DFT results

Calculations on In2B4PSb5 (P3m1) ((0001) biaxial strain, ε = +0.75%) with rev-vdW-DF2 yield a calculated band gap of 0.0 eV.